Simulation summary

Q: What does PBEsol on HSE06 geometries give for a zinc–zinc defect pair (Zn_Ga–Zn_Ga) in GaN (charge 0, spin 1, about Cs symmetry, nucleus: Ga with 4 N at 1.92 to 1.97 Å, 3.3 Å from the atom with the most spin) (remark: probably depends on the cell's size; the isotropic part lacks core polarization)?
A: The isotropic hf interaction constant a of ⁶⁹Ga is -13.0 MHz and the b(⁶⁹Ga) (axial hf term, A∥ = a + 2b) is 0.91 MHz.